* Au2 Ba1 Se2(001) (space group I4$_1$/amd, No. 141), top layer half a layer of Au, then Se, from the bulk band edges: r2SCAN+rVV10 ionization energy 4.66 eV
* Ba3MgGeN4 (space group Pnna), (011) surface, ending in half a plane of MgN2 over Ba, from the bulk band edges: HSE06 ionization energy 2.95 eV
* P4 S13 V2(011) (space group P$\bar{1}$, No. 2), top layer 2 S, then 2 S and S, from the bulk band edges: r2SCAN+rVV10 ionization energy 5.97 eV
* Cl7 Mn2 Rb3(112) (space group I4/mmm, No. 139), top layer Rb, then Cl and 2 Cl, from the bulk band edges: r2SCAN+U+rVV10 ionization energy 6.11 eV
* Ba1 O2 Zn1(10$\bar{1}$0) (space group P3$_1$21, No. 152), top layer O, then Ba, from the bulk band edges: r2SCAN ionization energy 4.48 eV
* B6 Ba7 O18 Pd1(11$\bar{2}$0) (space group R$\bar{3}$, No. 148), top layer half a layer of Ba$_2$O$_2$, then Ba, from the bulk band edges: HSE06 ionization energy 4.64 eV
* β-Si3N4 (space group P63/m), (10-10) surface, ending in Si over N, from the bulk band edges: HSE06 ionization energy 6.93 eV
* Cl3 Nd3 O6 U1(11$\bar{2}$0) (space group P6$_3$/m, No. 176), top layer Cl, then Cl, half a layer of Nd, 2 O and Nd, from the bulk band edges: r2SCAN (remark: 4f levels left out) ionization energy 6.12 eV